DFT results

monoclinic hafnium oxide, interstitial F, total spin moment of 2 μB in the +1 charge state and 1 μB in the 0 charge state, with a metastable structure in the 0 charge state by HISS (remark: the same atoms are lower as another defect; such values missed their lab check) -> classical (Franck-Condon) emission energy for radiative electron capture at charge +1 3.74 eV